{"formula": "GaAgSeSO8", "sg": "Cm", "xc": "r2SCAN", "electron effective mass m* [m0]": 0.49}
{"formula": "La2GeMoO8", "sg": "I-4", "case": "neutral oxygen vacancy (V_O) (next to 1 Ge), 24-atom cell, from the pure elements", "xc": "r2SCAN+rVV10", "energy of formation [eV]": 4.4}
{"formula": "Al2In3N2P3", "sg": "R3m", "xc": "rMS-RPBEl", "calculated Eg [eV]": 0.0}
{"formula": "MgScZr2", "sg": "P4mm", "case": "(110) surface, 11.1 Å film", "xc": "HSE06", "calculated Eg [eV]": 0.0}
{"formula": "Ga7Te10", "sg": "R32", "case": "Ge substituting for Te (site 1 of 5), 1 in 20", "xc": "evGW0@r2SCAN", "calculated width of the largest electronic gap close to EF [eV]": 1.022}
{"formula": "Nb2WMo", "case": "(110) film, about 9 Å thick", "xc": "r2SCAN", "work function Φ [eV]": 4.6}
{"formula": "In7AgBa2", "sg": "P-4m2", "case": "neutral indium vacancy (V_In) (site 1 of 5), 30-atom cell", "xc": "HSE06", "near-Fermi-level density of states (DOS, window half-width ≈ 0.4 eV) [states/eV per atom]": 0.369}
{"formula": "Ta2Mn", "sg": "I4/mmm", "case": "(001) surface, 14.5 Å film", "xc": "HSE03", "remark": "doubtful: it includes the strain energy of another functional's geometry", "specific surface energy [J m-2]": 3.4}
{"formula": "VMg3O4", "sg": "Cmmm", "case": "substitutional chromium impurity at the vanadium site (Cr_V), 1 in 4", "xc": "EV93", "total magnetic moment per cell [Bohr magnetons]": 1, "largest on-site spin moment [Bohr magnetons]": 3.539}
{"formula": "K3HfTa2O9", "sg": "P-3m1", "case": "neutral K vacancy (site 1 of 2), 45-atom cell, from the pure elements", "xc": "PET-OMAD-S (machine-learned potential)", "energy of formation [eV]": 4.8}
{"formula": "CuCaAs (110) surface", "sg": "I41md", "case": "4.3 Å film", "xc": "PBEsol", "specific surface energy [J m-2]": 0.9}
{"formula": "chalcopyrite AlCuS2", "sg": "I-42d", "case": "substitutional vanadium impurity at the copper site, 1 in 10", "xc": "SevenNet-l3i5 (machine-learned potential)", "energy of substitution [eV]": 0.8}